Computed values

Y₃AlTe₆ (R3̄, no. 148), P = 2 GPa / LC-ωPBE / calculated minimum direct energy gap 6.040 eV
GeSe2 (I-42d), -1.5% biaxial strain in the (110) plane, other dimensions held / PBEsol+D3(BJ) / calculated minimum direct energy gap 1.788 eV; vs observed: unstrained GeSe2 (P21/c): band gap = 2.5 eV (crystalline)